r2SCAN+D3(BJ) gives Sr2Si2S3O3 (space group Fmmm) (remark: doubtful: it includes the strain energy of another functional's geometry) an energy of mixing from SrSiO3 and SrSiS3 in the Pm-3m structure of 273.5 meV/atom.